Computed values

the aqueous cleavage of the Si-O bond of SiF3-OAs(OH)2 (a cluster model of arsenic-doped oxide) by OH⁻, 3 further explicit waters, etchant at 1 mol/L, associative path by LC-ωPBE-D3(BJ)/SMD//B3LYP-D4 (remark: this method missed its lab check) → ΔG‡(25 °C, largest rise from reactants or any earlier minimum) 60.9 kJ/mol, log10(k<sub>Eyring</sub>/s⁻¹) per bond at 25 °C with 1 mol/L etchant 2.1
Ge–O bond cleavage in Ge(GeH<sub>3</sub>)<sub>3</sub>–OH (germanium cluster model) by H<sub>3</sub>PO<sub>4</sub> in aqueous solution, 3 additional explicit water molecules, 1 M etchant, associative mechanism by r2SCAN-D4/SMD//B3LYP-D4 (remark: this method missed its lab check; rough, as its top isn't a saddle) → ΔG‡(25 °C, largest rise from reactants or any earlier minimum) 54.2 kJ/mol, log10(k<sub>Eyring</sub>/s⁻¹) per bond at 25 °C with 1 mol/L etchant 3.3